First-principles data

1. Pt3Ge (Pm-3m, no. 221), lattice parameters set to Pt3Sn values: SCAN density of states within about 0.2 eV of the Fermi level 0.404 states/eV per atom, mean Fermi velocity 3.242 10⁵ m/s
2. Mo3WS5Se3 (Cm, no. 8), -0.75% biaxial strain parallel to (100): GFN1-xTB (tight binding) (remark: doubtful: it relaxed to a cell whose proportions differ from the given one's by over 8%) volume 18.0 Å³/atom
3. Cd3Zn2Mg3Te8 (Pm, no. 6): PBEsol (remark: doubtful: it includes the strain energy of another functional's geometry) energy of formation -0.53 eV/atom
4. GeSi3 (R3m): PBE lowest optical phonon at the zone centre (negative if imaginary) 95.68 cm⁻¹
5. TiPtSi (F-43m), -0.5% uniaxial strain along [001]: B3LYP theoretical band gap 2.06 eV
6. CoMgO2 (Pmn2_1, no. 31), -1% biaxial strain parallel to (010): PBEsol net moment 0.75 μB/atom
7. Ti2PdCoCa6O12 (R32, no. 155): PBEsol (remark: doubtful: a missing or small moment may come from starting with too little spin, or none) net moment 0.16 μB/atom
8. CoLa2GeO6 (P4/mmm, no. 123): PBEsol net moment 0.15 μB/atom
9. Pb3Mg2S4Se (Imm2, no. 44), +1% biaxial strain parallel to (001): rev-vdW-DF2 hole mass (harmonic mean over directions) 0.403 m_e
10. MnCsI3 (P6_3/mmc, no. 194), -2.4% biaxial strain parallel to (0001): r2SCAN theoretical smallest direct gap 2.771 eV
11. ZrW3C2 (P63/mmc): SevenNet-0 (machine-learned potential) (remark: without LO-TO splitting) top optical phonon 534 cm-1
12. Si5GeN8 (Cc, no. 9), +2% biaxial strain in (001), no Poisson relaxation: HSE06@PBE theoretical band gap 5.34 eV